Simulation summary

Formula & System & Theory & Remark & Log10 of the rate constant of molecular desorption in s⁻¹ (150 °C) & Log10 of the rate constant of molecular desorption in s⁻¹ (250 °C) & Log10 of the rate constant of molecular desorption in s⁻¹ (350 °C) \\
\hline
a-HfO$_2$ (6.7 OH/nm²) & tetrakis(dimethylamido)hafnium adsorbed on a full inhibitor layer of pinacolborane (bound by HBpin + H* → BC6H12O2* + H2; 3.3 per nm²), 1.19 nm² supercell & transition-state theory on optB88-vdW//r2SCAN+rVV10 & not checked against measurements; one patch of a glass that a learned potential made; with estimated vibrations & 9.3 & 11.2 & 12.4 \\